Simulation summary

formula  case  functional  remark  result
clean W(110)  reaction Et2S → C2H5S* + C2H5* (Et2S = diethyl sulfide), surface cell area 1.13 nm², p = 10 Pa  transition-state theory on rev-vdW-DF2//r2SCAN+rVV10  this method missed its lab check on sticking probabilities; with estimated vibrations  log10 of the net rate per site in s⁻¹, ignoring competing reactions (150 °C) 3.9; log10 of the net rate per site in s⁻¹, ignoring competing reactions (250 °C) 4.4; log10 of the net rate per site in s⁻¹, ignoring competing reactions (350 °C) 4.3; log10 of the net rate per site in s⁻¹, ignoring competing reactions (450 °C) 4.3
the gas-phase abstraction AlH(CH3)2 + OH → Al(CH3)2 + H2O  -  ωB97X-D3(BJ)  -  Al-H distance (reacting bond in the first reactant) 1.59 Å; Al-H Mayer bond order (reacting bond in the first reactant) 0.94; Hirshfeld charge on the Al in the first reactant 0.55 e
Pca2_1 Hf0.5Zr0.5O2 (001) slab in vacuum (8 cation layers)  polar c axis, alternating Hf/Zr layers, bare surfaces named for the polarization before relaxation  r2SCAN+rVV10  not checked against measurements; the film left that phase as it relaxed, and what it became depends on the search  excess energy per surface area (mean of both faces, relative to the crystal) 2.023 J/m²; energy relative to the bulk monoclinic (P21/c) phase 456.7 meV per cation; vacuum level at the polarization's positive face minus that at its negative face -0.16 eV
dissociative electron capture by gaseous NOI to give NO + I⁻  -  PBE0-D3(BJ)//ωB97X-D3(BJ)  not checked against measurements  thermochemical threshold energy at 0 K -2.23 eV